According to HSE06 on r²SCAN geometries, substitutional C on the Ge site at the 30° Shockley partial dislocation in germanium (Ge) in Fd3̄m, no. 227 (Burgers vector 1/6⟨112⟩, line along ⟨110⟩, glide plane (111), core structure: glide set, with its core atoms paired along the line, one defect per 16.1 Å of line) (remark: the same calculation in r2SCAN missed its lab check in Si; an electronic state is unsure) has a binding energy to the dislocation (positive = attractive) at a Fermi level 0.11 eV above the VBM of 0.60 eV and a binding energy to the dislocation (positive = attractive) at a Fermi level 0.61 eV above the VBM of 0.60 eV.

At the DFT (r2SCAN) level, N_i at the core of the undissociated screw dislocation in silicon (Si) in Fd3̄m, no. 227 (Burgers vector 1/2⟨110⟩, line along ⟨110⟩, core structure: glide set, reconstructed with a double period, one defect per 15.4 Å of line) (remark: this method missed its lab check) shows a segregation energy to the dislocation for charge state 0, sign chosen so that positive means attraction of 1.94 eV, a segregation energy to the dislocation for charge state +1, sign chosen so that positive means attraction of 1.79 eV and a segregation energy to the dislocation for charge state -1, sign chosen so that positive means attraction of 2.00 eV.